According to DFT-PBEsol, neutral nickel on the silver site (Ni_Ag) in intermetallic NiAgIn₄ in #123 (relative to the pure elements, supercell of 24 atoms) has a formation energy E_f of -0.27 eV. At the DFT-r2SCAN level, a (010) slab of intermetallic Ni₆GaAl₅ in #65 (18.3 Å thick film) shows a surface energy γ of 1.76 J m⁻². At the DFT-HSE06 level, a neutral germanium self-interstitial (Geᵢ) in FeNi₂GeO₆ in #146 (relative to the pure elements, supercell of 40 atoms) (remark: doubtful: it includes the strain energy of another functional's geometry) shows a formation energy E_f of -5.62 eV. At the PET-MAD-S 1.6 (machine-learned potential) level, a germanium-on-arsenic substitution (Ge_As) in SrPdCuAsSb in #67 (1 of 6 replaced) shows a substitution energy E_sub of 0.42 eV.